Compound	Space group	System	Theory	Theoretical band gap [eV]
C10H10AuN2Se8	P-1	on the lattice of C10H10AuN2S8	HSE06+D3(BJ)	0.0